compound	space group	method	product of shear modulus and interatomic spacing divided by the surface energy in the random phase approximation
tetragonal Si1 Ti1 Zr1	I4/mmm, No. 139	derived from PBEsol, and from the RPA on the lowest face (on RPBE's orbitals, with PBEsol's relaxation)	8.5
HfTaSi	I4/mmm	derived from r2SCAN, and from the RPA on the lowest face (on RPBE's orbitals, with r2SCAN's relaxation)	8.6
B2 TaMo	-	derived from r2SCAN, and from the RPA on the lowest face (on RPBE's orbitals, with r2SCAN's relaxation)	6.5